Calculated properties

| Formula | Space group | Functional | ⟨V_Bader⟩(La) [Å^3] | ⟨V_Bader⟩(Au) [Å^3] | ⟨V_Bader⟩(Zn) [Å^3] |
|---|---|---|---|---|---|
| La3Au2Zn3 | No. 63 | r²SCAN | 24.3 | 28.7 | 21.7 |